First-principles data

- defect complex of an oxygen vacancy and an added nitrogen atom near the a-Al$_{2}$O$_{3}$/a-InGaZnO$_{4}$ heterointerface, at a depth of 2.4 Å in amorphous InGaZnO$_{4}$ from interface 1: HISS (remark: one site in one model; includes a wider rearrangement of the stack; not checked against measurements) binding energy (positive if bound) relative to a free N atom (charge +1 before and after) 3.74 eV